At the r²SCAN+rVV10 level, MnRuBr6 (C2/m) (biaxial ε_∥ = -0.8%, (010) plane) shows a longest distance from Br to its first shell of neighbours of 2.773 Å and a strain normal to the (010) plane of 0.496 %.